Calculated properties

hydroxylated monoclinic HfO2(-111), with 2.3 terminal OH and 2.3 bridging OH per nm², band of the Al-O stretch of OH bonded to Al and Hf (mixed with the rock of CH2 bonded to Al and C; one mode per cell) at the reacting site after the step O-H* + AlEt3 → O-AlEt2* + C2H6, 1.3 nm² cell | r2SCAN+rVV10 (remark: the product may have lower forms) | mean length of the stretching bonds: 1.840 Å | Cartesian force constant between the bond's two atoms (along the bond): 9.0 eV/Å² | share of the named motion in the band: 35 %
(0001) surface of β-Si$_{3}$N$_{4}$ bearing 6.0 NH$_{2}$ and 6.0 NH per square nanometer, band of the Si-N stretch of NH2 bonded to Si (mixed with the motion of the slab's own bonds; one mode per cell) at the reacting site before the step N-H* + B2H6 → N-B2H5* + H2, 1.5 nm² per periodic cell | rev-vdW-DF2 (remark: not checked against measurements) | infrared intensity (per cell, field normal to the surface): 17 km/mol
bare (100)-oriented MgO surface, ordered monolayer of the amine C4H11N (R-NH2 → RNH2*, R = butyl), 2-molecule cell, 3.25 molecules/nm² | r2SCAN+rVV10 on rev-vdW-DF2 geometries (remark: not checked against measurements) | reaction energy per molecule (from the uncoated surface and the gas, negative if favourable): -1.03 eV
Mo [Im-3m], randomly placed V atoms on Mo sites, 25.0 per 100 lattice sites, atoms at rest, averaged over directions | r2SCAN + Kubo-Greenwood on PBEsol geometries | residual resistivity: 6.3 μΩ cm | residual resistivity per defect concentration: 0.25 μΩ cm per % of sites
amorphous oxide with a metal composition of In:Ga:Zn = 3:1:2, In atom (with a share of the trapped electrons; neighbours O at 2.23, 2.25, 2.28 and 2.30 Å; nearest metal Zn at 3.10 Å; 1.66 Å from the defect) at an O vacancy with one H 3.3 Å away (charge -1; as H on metal; the missing O was bonded to 3 In and 1 Zn; the metals nearest to the vacant site are In at 1.7 Å, In at 2.1 Å, In at 2.5 Å, In at 2.7 Å and Zn at 3.7 Å) | r2SCAN (remark: not checked against measurements; a learned potential made the glass; it may ionize in a larger cell; metals trap two of the electrons, and in HSE06 such forms are almost never as stable as charge +1; without the cell's charged background, about 0.2 eV higher per unit of positive charge; with the core hole its sign may differ) | initial-state In 1s binding-energy shift (relative to its element's mean in the defect-free film): 0.28 eV | initial-state In 1s binding-energy shift (relative to the same atom without the defect): 0.38 eV
clean (111)B surface of GaAs with 2×2 reconstruction, reaction SiH4(g) → SiH3* + H* (dissociative adsorption) at two atoms of one trimer (bare As and bare As), in-plane supercell area 1.66 nm² | r2SCAN+rVV10 (remark: not checked against measurements; other bonds change too) | reaction energy (from the separated reactants to the product): 1.23 eV
aqueous cleavage of the Si-O bond of Si(NH2)(OH)2-OSiH3 (a cluster model of silicon oxynitride) by HO2⁻ (keeping its O-O bond), explicit solvation by 3 further H2O, 1 mol dm⁻³ etchant, by an associative mechanism | DLPNO-CCSD(T)/CBS//B3LYP-D4 plus ωB97M-V/SMD solvation (remark: this method missed its lab check) | Gibbs energy of the third intermediate relative to the separated reactants (adduct, 25 °C): 1.4 kJ/mol | Gibbs energy of the fourth transition state relative to the separated reactants (Si-O breaks, 25 °C): 40.8 kJ/mol | Gibbs energy of the product complex relative to the separated reactants (25 °C): -23.7 kJ/mol
bare α-Al2O3(0001), surface O atom (bonded to 3 Al, and to Ti of the adsorbate; level with the adsorbate-free surface's top heavy atom; O-Al 1.80 to 2.00 Å, O-adsorbate Ti 2.17 Å) beside intact adsorbed TiI4, coverage 0.73 per nm² | r2SCAN on r2SCAN+rVV10 geometries (remark: partly dissociated, with a bond stretched by over 18%; at best metastable, as a reacted form is lower) | Bader charge of O (ground state): -1.58 e | Bader charge of O (with the core hole, counting its charge): -0.95 e
amorphous GeS2, reaction Ge-S + H2 → Ge-H + H-S of one molecule with one Ge-S bond, at one 2.26 Å bond picked as typical, with the attacked Ge bonded to 4 S, and the leaving S to 2 Ge at an angle of 82° to the bond, with the molecule beside it, before it reacts | r2SCAN+rVV10 (remark: a learned potential made the glass) | Bader charge of the attacked Ge: 1.39 e | Bader charge of the leaving S: -0.71 e | Bader charge of the molecule's attacking H: 0.00 e | Bader charge of the transferred H: -0.02 e
gaseous Mo(SiCl3)Br3 | PW6B95-D3(BJ)//ωB97X-D3(BJ) (remark: the singlet is spin-contaminated, so the true gap may be twice this) | energy of the singlet relative to the triplet: 31.7 kJ/mol
vitreous InGaZnO$_{4}$, reaction In-O + HCl → In-Cl + H-O of one molecule with one In-O bond, at one 2.15 Å bond picked as typical, with the attacked In bonded to 5 O, and the leaving O to 1 Ga, 1 Zn and 2 In at angles of 105°, 106° and 120° to the bond, in the product | r2SCAN+rVV10 (remark: a learned potential made the glass; other bonds change too; the molecule falls apart with no barrier) | Bader charge of the attacked In: 1.87 e | Bader charge of the leaving O: -1.28 e | Bader charge of the molecule's Cl: -0.64 e | Bader charge of the transferred H: 0.60 e
bare Co(0001), reaction SiH2Cl* → SiH2* + Cl* (further dissociation; following SiH2Cl2 → SiH2Cl* + Cl*; the grafted Si is bonded to three Co of the surface), 0.84 nm² cell | r2SCAN+rVV10 (remark: not checked against measurements) | activation barrier: 0.15 eV | reverse barrier: 0.46 eV
2H-MoTe$_{2}$ (P63/mmc) containing 1.6×10²¹ cm⁻³ substitutional F_Te defects (6.25% of Te sites), bulk layered, fixed cell of the undoped crystal (r2SCAN+rVV10), periodic neutral dopants, 3m site, SOC excluded | LAK on r2SCAN+rVV10 geometries (remark: not checked against measurements; another form is close in energy, and other methods may prefer it; one dopant per cell can't show mixed charge states) | number of free carriers per dopant in the host's bands: 0.00
cubic Cu [Fm$\bar{3}$m, no. 225], Ir-N pair (Ir on Cu's site and interstitial N), supercell size: 108 sites | r2SCAN (remark: not checked against measurements; may not be converged with the k-mesh) | binding energy (of the most stable configuration found, positive if they attract): 0.004 eV
system of two uncharged Lu atoms in free space, lowest state identified, spin-unrestricted SCF | scalar-relativistic r2SCAN (remark: spin-contaminated, so the true ground state's may differ) | net number of unpaired spins (2.2 Å apart): 0.00 | net number of unpaired spins (2.6 Å apart): 2
gaseous MoHCl(CO)3 | ωB97X-D3(BJ) | dipole moment: 1.35 D